Calculated properties

DFT (r2SCAN) run on Y4PtGa3 [Pmm2] finished: EFG V_zz (Pt) = 23.2 ×10²¹ V/m², electric field gradient asymmetry η at the platinum nucleus = 0.49
DFT (r2SCAN) run on Ni₅RuPt₄ [P4/mmm] finished: EFG V_zz (Ru) = 0.39 ×10²¹ V/m², magnitude of C_Q(Ru) = 4.30 MHz, max. NQR freq. (Ru) = 1.29 MHz
DFT (r2SCAN) run on CrCo [Pm-3m] finished: Bader volume averaged over Cr sites = 10.2 Å^3, Bader volume averaged over Co sites = 12.6 Å^3
r2SCAN + SOC run on Pd3Pt5 [P4/mmm] finished: magnetocrystalline anisotropy K = 0.99 MJ/m³, MCA energy = 0.093 meV per magnetic atom
DFT (r2SCAN) run on CaIr₃Si₇ [R-3c], 193Ir Mössbauer spectroscopy finished: Ir Mössbauer ΔE_Q = -0.93 mm/s, EFG V_zz (Ir) = -5.27 ×10²¹ V/m², electric field gradient asymmetry η at the iridium nucleus = 0.95
DFT (r2SCAN) run on Sc₄RhPt₂ [R-3m] finished: EFG V_zz (Pt) = -2.29 ×10²¹ V/m², electric field gradient asymmetry η at the platinum nucleus = 0.00
DFT (r2SCAN) run on Fe7ZnAl4 [P-3m1] finished: EFG V_zz (Zn) = 2.95 ×10²¹ V/m², electric field gradient asymmetry η at the zinc nucleus = 0.47
DFT (r2SCAN) run on Ti₄V₃Cr₅ [Amm2] finished: energy difference E_non-AM − E_AM between the most stable non-altermagnetic and altermagnetic orders = 1.1 meV per magnetic atom
DFT (r2SCAN) run on Zr4CS [C2/m] finished: bare plasma frequency ω_pl = 2.17 eV, rms band velocity at the Fermi level = 2.99 ×10⁵ m/s, ρ_0 × λ = 33.4 ×10⁻¹⁶ Ω m², lowest Drude plasma frequency = 1.88 eV, maximum plasma energy ħω_p = 2.52 eV, figure of merit ρλ along the optimal transport axis = 25.1 ×10⁻¹⁶ Ω m²
DFT (r2SCAN) run on U₃Pd₃Sb₄ [I-43d] finished: average Bader charge of U = 1.62 e, average Bader charge of Pd = -0.93 e, average Bader charge of Sb = -0.52 e
r2SCAN + SOC run on MgNi2-type ScFe₂ finished: magnetocrystalline anisotropy K = 0.18 MJ/m³, MCA energy = 0.025 meV per magnetic atom, magnetocrystalline anisotropy field μ₀H_A = 0.51 T, magnetic hardness parameter √(K/(μ₀M_s²)) = 0.53, upper bound on (BH)_max = 160 kJ/m³
r2SCAN + SOC run on Péligot's salt (KCrO₃Cl), electron carriers (remark: The electrons are so heavy that they may hop rather than move in bands, which the calculation assumes) finished: largest ratio of power factor to scattering time at 900 K = 4.6 ×10¹⁰ W/(m K² s)
DFT (r2SCAN) run on Nb₆Ru₅Ir [Cm], 193Ir Mössbauer spectroscopy finished: Ir Mössbauer ΔE_Q = -1.33 mm/s, EFG V_zz (Ir) = -8.43 ×10²¹ V/m², electric field gradient asymmetry η at the iridium nucleus = 0.40
DFT (r2SCAN) run on CaNiPt [Imma] finished: EFG V_zz (Pt) = -30.9 ×10²¹ V/m², electric field gradient asymmetry η at the platinum nucleus = 0.21
r2SCAN+rVV10 with HSE06 band edges run on BaSn₂O₂(OH)₂ [P2₁/m], hydrogen monovacancy (V_H), site 2e at 0.7 0.25 0.78, in equilibrium with the phases into which the crystal would decompose (remark: further charges may be stable) finished: formation energy in the +1 charge state with the Fermi level at the valence band maximum = 1.14 eV, formation energy in the 0 charge state with the Fermi level at the valence band maximum = 1.73 eV, formation energy in the -1 charge state with the Fermi level at the valence band maximum = 2.43 eV
r2SCAN + SOC run on CrPd9Zn2 [P4/mmm] finished: m_L(Cr) with spins along the c direction = 0.009 μB, μ_orb of Cr (spins ∥ a) = 0.016 μB